Y2PdGe6 [C2/m], interstitial H / DFT-r2SCAN (remark: in a cell of 18 atoms) / E$_{b}$ of one added H atom -0.45 eV / relaxation volume of one H interstitial 1.6 Å3
IrOs$_{2}$O$_{6}$ [#60], (100) surface plane / DFT-r2SCAN / work function Φ 5.38 eV
NiMnGe2O6 [R-3] / r²SCAN+U / oxygen evolution overpotential η 0.57 V / reaction free energy of the OH* → O* step 1.80 eV / OH adsorption free energy 0.83 eV
Bi$_{2}$Sn$_{2}$S$_{5}$ [#62], (301) surface plane / DFT-r2SCAN (remark: perhaps lowered by a distortion) / surface energy σ 0.21 J/m^2
Cs$_{2}$SnTeSe$_{2}$ [#12] / DFT-r2SCAN / average volume per atom 43.5 A^3/atom
ordered Hf$_{0.75}$Ti$_{0.25}$ [#187], slab: large / DFT-r2SCAN (remark: −2.82 eV and −2.44 eV on other faces) / OH adsorption energy using the regularized-restored SCAN (r²SCAN) functional -2.90 eV
Co21Zn2C6 [Fm-3m] / DFT-PBEsol (remark: the magnetic order is undecided) / net spin moment 0.54 μB/atom
defect chalcopyrite HgIn$_{2}$Te$_{4}$ / r²SCAN+rVV10 / incompressibility 29 GPa; vs measured: HgIn2Te4 (defect stannite, I-42m): bulk modulus = 29.9 GPa (single crystal, ultrasonic pulse superposition)
MgTi36InSi16N18 [P-6m2] / DFT-r2SCAN / net spin moment 0.00 μB/atom
YNi$_{6}$Ge$_{6}$ [#191] / DFT-r2SCAN / E$_{f}$ -0.35 eV per atom
Cs$_{2}$B$_{3}$C$_{15}$ [#194], (0001) surface plane / DFT-r2SCAN / work function Φ 1.27 eV
Zn$_{2}$Sn$_{5}$P$_{8}$ [#111] / DFT-r2SCAN / ε$_{elec}$ from r2SCAN 11.42
ordered GaTe$_{0.75}$S$_{0.25}$ [#160], (01-18) surface plane / r²SCAN+rVV10 (remark: perhaps lowered by a distortion) / surface energy σ 0.45 J/m^2
LuHf$_{2}$Os$_{6}$ [#166] / DFT-r2SCAN / E$_{f}$ -0.39 eV per atom
BaSnSi5N8 [Pmn21] / DFT-HSE06 / calculated band gap E$_{g}$ 3.37 eV
K15BaO(CN2)7(OH) [Cm] / r²SCAN+rVV10 / self-trapping energy E$_{ST}$ of a hole 0.74 eV / self-trapped hole (STH) level above E$_{v}$ 1.52 eV
Sc2Si3 [Cmcm] / DFT-r2SCAN / incompressibility 103 GPa
Na$_{2}$NbSi$_{4}$O$_{11}$ [#87] / DFT-r2SCAN / density 3.01 g/cm^3 / E$_{compound}$ − E$_{competing}$ phases 19 meV per atom / E$_{coh}$ 6.08 eV per atom
Mg$_{3}$Al$_{14}$O$_{24}$ [#8] / DFT-HSE06 / calculated band gap E$_{g}$ 6.44 eV
Ti3N2 [Immm] / DFT-r2SCAN / average volume per atom 11.3 A^3/atom
Ag$_{3}$Hg$_{2}$Al$_{3}$Te$_{8}$ [#81] / r²SCAN+rVV10 / incompressibility 48 GPa
Lu$_{4}$Sc$_{4}$GaAl$_{7}$O$_{24}$ [#88] / DFT-HSE06 / net spin moment 0.00 μB/atom
Ca$_{2}$BeZn$_{3}$P$_{4}$ [#164], (02-21) surface plane / DFT-r2SCAN / surface energy σ 0.54 J/m^2
Nb4O7 [P-1] / DFT-r2SCAN / shear elastic modulus 38 GPa / Young's modulus 102 GPa